Calculated properties

Ti$_3$Au$_5$ in P4/mmm, (110) slab, 4.8 Å thin film
functional: HISS
remark: doubtful
WF: 4.38 eV

Ca$_2$Pd$_3$Sb$_2$ in C2/m, (100) slab, 9.9 Å thin film
functional: optB88-vdW
WF: 3.45 eV

Hf$_3$Rh$_2$PdGaAl$_2$ in Amm2, (010) slab, 18.6 Å thin film
functional: TASK
WF: 3.83 eV

Hf$_3$SnSe$_6$Te$_2$ in Cm, nanosheet, 1L
functional: r²SCAN+D3(BJ)+SOC
remark: doubtful
WF: 5.47 eV

Ba$_5$AgZn$_4$ in P4/mmm, (110) slab, 5.7 Å thin film
functional: DFT-PBEsol
WF: 2.40 eV

gallium in Cmcm, (010) slab, 4.0 Å thin film
functional: DFT-HSE06
WF: 4.45 eV
observed: Ga (Cmce): work function 4.32 eV (polycrystal, photoelectric effect)

V$_2$Mn$_3$CoSi$_2$ in R3m, (11$\bar{2}$0) slab, 7.9 Å thin film
functional: DFT-r2SCAN
remark: doubtful
WF: 4.79 eV

Ti$_3$Sn, (110)-oriented film, ≈10 Å thick, Sn → In substitution at the outermost Sn sites
functional: DFT (LDA)
remark: doubtful
WF: 4.46 eV

SrRuSi$_3$ in I4mm, (100) slab, 4.2 Å thin film
functional: r²SCAN+SOC
WF: 3.67 eV

Sc$_3$SiSe, (100)-oriented film, about 15 Å thick, orientation given in the ordered crystal's axes, with gallium in place of the outermost scandium
functional: HISS
remark: doubtful: this k-mesh is coarse for a metal
WF: 4.71 eV

cobalt monosilicide in Pnma, (100) slab, 10.6 Å thin film
functional: PBEsol+SOC
WF: 4.96 eV
observed: CoSi (P213): work function 4.87 eV (polycrystal)

C1b MnRhSb, (110) slab, 10.6 Å thin film
functional: DFT-PBEsol
WF: 4.53 eV